Relaxed structures from a DFT study of the etch step (*Si)(*SiH)2Si(OH) + OH(g) → Si-O-Si, with the radical bridging the two atoms whose bond has parted (OH• breaking the Si-Si chain bond) on Si(110), with one H on each top Si atom

They can include metastable forms and reference structures, such as a clean host or a free molecule. Learned potentials proposed many of the starting structures, and made any amorphous part.

A slab (H25O2Si60, net moment 1 μB), relaxed in r2SCAN+rVV10 with the first 24 atoms held:
87
Lattice="11.531 0 0 0 10.8715 0 0 0 25" pbc="T T F"
H 0 0.874 6
H 3.844 0.874 6
H 7.687 0.874 6
H 1.922 3.203 6
H 5.766 3.203 6
H 9.609 3.203 6
H 0 6.309 6
H 3.844 6.309 6
H 7.687 6.309 6
H 1.922 8.639 6
H 5.766 8.639 6
H 9.609 8.639 6
Si 0 0 7.214
Si 3.844 0 7.214
Si 7.687 0 7.214
Si 1.922 4.077 7.214
Si 5.766 4.077 7.214
Si 9.609 4.077 7.214
Si 0 5.436 7.214
Si 3.844 5.436 7.214
Si 7.687 5.436 7.214
Si 1.922 9.513 7.214
Si 5.766 9.513 7.214
Si 9.609 9.513 7.214
Si 0.006 1.368 9.119
Si 3.847 1.359 9.13
Si 7.682 1.36 9.128
Si 1.927 2.719 9.125
Si 5.765 2.723 9.146
Si 9.607 2.712 9.12
Si 3.846 6.792 9.129
Si 7.685 6.792 9.131
Si 11.527 6.795 9.126
Si 1.922 8.148 9.122
Si 5.766 8.153 9.129
Si 9.606 8.157 9.131
Si 0.008 0.011 11.03
Si 1.921 4.073 11.046
Si 9.6 4.067 11.035
Si 3.844 5.428 11.046
Si 7.684 5.43 11.047
Si 11.521 5.42 11.034
Si 1.92 9.513 11.031
Si 5.767 9.514 11.047
Si 9.617 9.536 11.038
Si 3.843 10.869 11.049
Si 7.683 0.008 11.05
Si 5.764 4.074 11.086
Si 3.849 6.796 12.95
Si 11.505 6.789 12.937
Si 1.903 8.12 12.921
Si 9.598 8.169 12.941
Si 0.006 1.36 12.954
Si 3.851 1.353 12.976
Si 7.683 1.354 12.984
Si 1.927 2.719 12.97
Si 5.78 2.738 13.038
Si 9.608 2.707 12.95
Si 7.692 6.789 12.953
Si 5.775 8.146 12.957
Si 9.621 4.096 14.831
Si 1.869 9.455 14.833
Si 3.796 10.764 14.829
Si 1.898 4.109 14.866
Si 11.52 5.441 14.855
Si 3.798 5.476 14.883
Si 7.801 5.539 14.937
Si 5.765 9.494 14.881
Si 9.604 9.515 14.868
Si 7.679 10.852 14.889
Si 11.523 10.856 14.855
Si 5.478 3.884 15.091
H 4.457 2.061 16.049
H 8.078 6.59 15.959
H 3.675 0.669 16.11
H 0.03 0.844 16.079
H 7.68 0.855 16.104
H 1.907 3.244 16.087
H 9.607 3.237 16.062
O 6.724 4.54 16.137
H 3.766 6.345 16.099
H 11.504 6.31 16.071
H 1.875 8.593 16.054
H 5.759 8.614 16.089
H 9.636 8.651 16.086
O 5.1 2.755 16.242
H 7.09 3.94 16.811

A slab (H25O2Si60, net moment 1 μB), relaxed in r2SCAN+rVV10 with the first 24 atoms held:
87
Lattice="11.531 0 0 0 10.8715 0 0 0 25" pbc="T T F"
H 0 0.874 6
H 3.844 0.874 6
H 7.687 0.874 6
H 1.922 3.203 6
H 5.766 3.203 6
H 9.609 3.203 6
H 0 6.309 6
H 3.844 6.309 6
H 7.687 6.309 6
H 1.922 8.639 6
H 5.766 8.639 6
H 9.609 8.639 6
Si 0 0 7.214
Si 3.844 0 7.214
Si 7.687 0 7.214
Si 1.922 4.077 7.214
Si 5.766 4.077 7.214
Si 9.609 4.077 7.214
Si 0 5.436 7.214
Si 3.844 5.436 7.214
Si 7.687 5.436 7.214
Si 1.922 9.513 7.214
Si 5.766 9.513 7.214
Si 9.609 9.513 7.214
Si 3.85 1.359 9.128
Si 7.689 1.357 9.132
Si 11.529 1.365 9.118
Si 1.927 2.712 9.121
Si 5.77 2.719 9.14
Si 9.608 2.717 9.122
Si 0.003 6.794 9.125
Si 3.841 6.792 9.133
Si 7.684 6.793 9.125
Si 9.608 8.147 9.121
Si 1.922 8.156 9.129
Si 5.763 8.151 9.127
Si 1.926 4.068 11.037
Si 9.616 4.068 11.042
Si 0.008 5.425 11.034
Si 3.845 5.425 11.049
Si 7.698 5.424 11.038
Si 1.919 9.53 11.036
Si 5.771 9.511 11.042
Si 9.612 9.511 11.029
Si 3.853 10.87 11.041
Si 7.69 10.867 11.049
Si 11.527 10.87 11.02
Si 5.771 4.083 11.068
Si 11.522 1.342 12.941
Si 1.917 2.687 12.937
Si 0.035 6.783 12.948
Si 3.857 6.803 12.943
Si 7.713 6.793 12.939
Si 9.643 8.135 12.932
Si 3.842 1.342 12.973
Si 7.683 1.34 12.988
Si 5.742 2.722 12.995
Si 9.604 2.702 12.957
Si 5.783 8.138 12.951
Si 1.938 8.168 12.956
Si 1.866 4.024 14.844
Si 7.825 5.455 14.85
Si 9.668 4.052 14.869
Si 0.012 5.417 14.854
Si 3.45 5.684 14.917
Si 1.922 9.525 14.878
Si 5.78 9.481 14.87
Si 9.651 9.47 14.852
Si 3.864 10.84 14.875
Si 7.726 10.792 14.867
Si 0.003 10.865 14.858
Si 6.133 3.893 14.982
O 4.84 4.879 15.735
H 3.238 6.652 16.033
H 7.769 0.731 16.121
H 3.908 0.86 16.083
H 11.513 0.87 16.07
H 1.908 3.192 16.088
H 9.642 3.2 16.095
H 0.043 6.271 16.082
H 7.782 6.303 16.086
H 5.754 8.589 16.076
H 9.661 8.594 16.065
H 1.892 8.673 16.104
H 6.061 2.026 16.279
O 6.423 2.917 16.271
H 5.145 5.339 16.538

A slab (H25O2Si60, net moment 1 μB), relaxed in r2SCAN+rVV10 with the first 24 atoms held:
87
Lattice="11.531 0 0 0 10.8715 0 0 0 25" pbc="T T F"
H 0 0.874 6
H 3.844 0.874 6
H 7.687 0.874 6
H 1.922 3.203 6
H 5.766 3.203 6
H 9.609 3.203 6
H 0 6.31 6
H 3.844 6.31 6
H 7.687 6.31 6
H 1.922 8.639 6
H 5.766 8.639 6
H 9.609 8.639 6
Si 0 0 7.214
Si 3.844 0 7.214
Si 7.687 0 7.214
Si 1.922 4.077 7.214
Si 5.766 4.077 7.214
Si 9.609 4.077 7.214
Si 0 5.436 7.214
Si 3.844 5.436 7.214
Si 7.687 5.436 7.214
Si 1.922 9.513 7.214
Si 5.766 9.513 7.214
Si 9.609 9.513 7.214
Si 0.002 1.367 9.119
Si 3.845 1.356 9.13
Si 7.683 1.36 9.13
Si 1.925 2.717 9.123
Si 5.762 2.72 9.138
Si 9.605 2.715 9.123
Si 3.849 6.796 9.123
Si 7.691 6.791 9.14
Si 11.528 6.795 9.125
Si 1.921 8.145 9.119
Si 5.771 8.152 9.129
Si 9.608 8.158 9.132
Si 0.006 0.002 11.022
Si 7.686 0.004 11.048
Si 1.924 4.076 11.039
Si 9.611 4.074 11.039
Si 3.843 5.433 11.037
Si 11.529 5.43 11.038
Si 1.918 9.514 11.021
Si 5.772 9.512 11.045
Si 9.614 9.528 11.043
Si 3.843 10.858 11.041
Si 5.764 4.08 11.066
Si 7.687 5.424 11.062
Si 0.023 1.353 12.941
Si 9.625 2.696 12.937
Si 3.83 6.812 12.932
Si 1.899 8.149 12.929
Si 3.865 1.35 12.962
Si 7.696 1.352 12.978
Si 1.943 2.713 12.953
Si 5.794 2.731 12.992
Si 7.667 6.782 12.978
Si 11.511 6.792 12.952
Si 5.76 8.154 12.967
Si 9.594 8.161 12.963
Si 9.709 4.041 14.838
Si 3.768 5.483 14.844
Si 1.897 9.488 14.849
Si 3.826 10.807 14.842
Si 0.008 0.002 14.856
Si 1.921 4.08 14.857
Si 0.032 5.43 14.86
Si 5.776 9.507 14.886
Si 9.623 9.53 14.873
Si 7.694 10.86 14.889
Si 5.447 3.913 14.973
Si 8.069 5.653 14.956
O 6.736 4.81 15.825
H 8.36 6.629 16.043
H 3.754 0.76 16.099
H 0.029 0.877 16.069
H 7.687 0.866 16.1
H 1.954 3.223 16.083
H 9.667 3.198 16.077
H -0.001 6.284 16.087
H 3.783 6.324 16.082
H 1.902 8.615 16.063
H 5.776 8.62 16.092
H 9.66 8.684 16.103
H 4.717 2.143 16.207
O 5.315 2.899 16.276
H 6.99 4.377 16.661

A slab (H25O2Si60), relaxed in r2SCAN+rVV10 with the first 24 atoms held:
87
Lattice="11.531 0 0 0 10.8715 0 0 0 25" pbc="T T F"
H 0 0.874 6
H 3.844 0.874 6
H 7.687 0.874 6
H 1.922 3.203 6
H 5.766 3.203 6
H 9.609 3.203 6
H 0 6.309 6
H 3.844 6.309 6
H 7.687 6.309 6
H 1.922 8.639 6
H 5.766 8.639 6
H 9.609 8.639 6
Si 0 0 7.214
Si 3.844 0 7.214
Si 7.687 0 7.214
Si 1.922 4.077 7.214
Si 5.766 4.077 7.214
Si 9.609 4.077 7.214
Si 0 5.436 7.214
Si 3.844 5.436 7.214
Si 7.687 5.436 7.214
Si 1.922 9.513 7.214
Si 5.766 9.513 7.214
Si 9.609 9.513 7.214
Si 0.001 1.365 9.12
Si 3.844 1.356 9.13
Si 7.683 1.359 9.129
Si 1.922 2.718 9.124
Si 5.76 2.719 9.133
Si 9.604 2.715 9.122
Si 3.848 6.797 9.122
Si 7.692 6.792 9.135
Si 11.529 6.793 9.126
Si 1.919 8.148 9.119
Si 5.77 8.153 9.128
Si 9.608 8.158 9.132
Si 7.686 0.003 11.045
Si 1.922 4.078 11.037
Si 9.61 4.074 11.039
Si 3.839 5.433 11.035
Si 11.527 5.427 11.036
Si 1.918 9.52 11.017
Si 5.772 9.515 11.041
Si 9.609 9.525 11.044
Si 0.001 10.869 11.021
Si 3.845 10.856 11.038
Si 5.758 4.083 11.054
Si 7.685 5.42 11.052
Si 0.018 1.347 12.942
Si 9.623 2.696 12.939
Si 3.826 6.817 12.928
Si 11.512 6.793 12.948
Si 1.896 8.157 12.926
Si 3.854 1.346 12.962
Si 7.697 1.348 12.98
Si 1.936 2.713 12.953
Si 5.787 2.719 12.97
Si 7.657 6.79 12.959
Si 5.751 8.163 12.968
Si 9.594 8.159 12.967
Si 9.729 4.051 14.835
Si 3.759 5.493 14.844
Si 3.818 10.807 14.844
Si 0 -0.001 14.859
Si 1.921 4.077 14.859
Si 0.045 5.444 14.862
Si 8.08 5.659 14.936
Si 1.892 9.488 14.852
Si 5.771 9.51 14.89
Si 9.617 9.527 14.879
Si 7.688 10.86 14.892
Si 5.409 3.89 14.952
O 6.75 4.753 15.748
H 8.328 6.627 16.038
H 3.745 0.765 16.099
H 0.013 0.876 16.072
H 7.684 0.872 16.101
H 1.956 3.223 16.088
H 9.656 3.229 16.087
H 0.005 6.298 16.089
H 3.79 6.319 16.09
H 1.903 8.609 16.062
H 5.768 8.617 16.093
H 9.65 8.676 16.106
H 4.698 2.122 16.203
O 5.279 2.894 16.264
H 7.031 4.268 16.544

A slab (H25O2Si60, net moment 1 μB), relaxed in r2SCAN+rVV10 with the first 24 atoms held:
87
Lattice="11.531 0 0 0 10.8715 0 0 0 25" pbc="T T F"
H 0 0.874 6
H 3.844 0.874 6
H 7.687 0.874 6
H 1.922 3.203 6
H 5.766 3.203 6
H 9.609 3.203 6
H 0 6.309 6
H 3.844 6.309 6
H 7.687 6.309 6
H 1.922 8.639 6
H 5.766 8.639 6
H 9.609 8.639 6
Si 0 0 7.214
Si 3.844 0 7.214
Si 7.687 0 7.214
Si 1.922 4.077 7.214
Si 5.766 4.077 7.214
Si 9.609 4.077 7.214
Si 0 5.436 7.214
Si 3.844 5.436 7.214
Si 7.687 5.436 7.214
Si 1.922 9.513 7.214
Si 5.766 9.513 7.214
Si 9.609 9.513 7.214
Si -0.001 1.365 9.118
Si 3.851 1.359 9.128
Si 7.69 1.357 9.132
Si 1.928 2.712 9.121
Si 5.77 2.719 9.14
Si 9.609 2.716 9.122
Si 0.003 6.794 9.125
Si 3.841 6.792 9.133
Si 7.685 6.793 9.125
Si 9.608 8.146 9.121
Si 1.923 8.156 9.129
Si 5.764 8.15 9.127
Si 1.927 4.068 11.036
Si 9.618 4.068 11.042
Si 0.01 5.424 11.034
Si 3.847 5.425 11.05
Si 7.7 5.424 11.038
Si 1.92 9.53 11.036
Si 5.772 9.511 11.042
Si 9.613 9.511 11.029
Si 3.853 10.869 11.041
Si 11.528 10.869 11.02
Si 5.772 4.082 11.068
Si 7.69 10.867 11.05
Si 11.524 1.341 12.94
Si 1.918 2.686 12.935
Si 0.037 6.783 12.947
Si 3.862 6.801 12.945
Si 7.716 6.794 12.938
Si 9.646 8.135 12.932
Si 3.844 1.341 12.973
Si 7.686 1.339 12.989
Si 5.745 2.72 12.994
Si 9.607 2.701 12.957
Si 5.786 8.137 12.952
Si 1.941 8.166 12.957
Si 1.863 4.021 14.843
Si 9.67 4.052 14.869
Si 0.013 5.419 14.853
Si 7.829 5.458 14.85
Si 3.451 5.679 14.918
Si 1.925 9.524 14.878
Si 5.783 9.481 14.871
Si 9.654 9.469 14.852
Si 3.868 10.839 14.875
Si 7.729 10.791 14.868
Si 0.007 10.864 14.858
Si 6.142 3.89 14.981
O 4.839 4.861 15.73
H 3.244 6.642 16.039
H 7.774 0.729 16.123
H 3.911 0.86 16.083
H 11.518 0.869 16.07
H 1.903 3.188 16.087
H 9.645 3.201 16.096
H 0.047 6.272 16.08
H 7.785 6.303 16.088
H 5.758 8.589 16.077
H 9.665 8.593 16.065
H 1.896 8.672 16.105
H 6.063 2.033 16.291
O 6.441 2.917 16.272
H 5.127 5.292 16.556
